First-principles data

When an In atom (bonded to 5 O; to 4 O without the defect; 3.87 Å from the defect) at interstitial H (charge -1; as a hydroxyl; nearest metals Zn at 2.5 Å, In at 2.5 Å, In at 2.6 Å, Zn at 2.6 Å and In at 3.6 Å) in a-InGaZnO4 at a low density of 5.24 g/cm³ is calculated with HSE06 on r2SCAN geometries (remark: such values missed their lab check, which had only other elements; a learned potential made the glass; metals trap two of the electrons, and in HSE06 such forms are almost never as stable as charge +1; includes a lasting rearrangement of the glass), the ¹¹⁵In quadrupolar coupling constant C_Q is -188 MHz.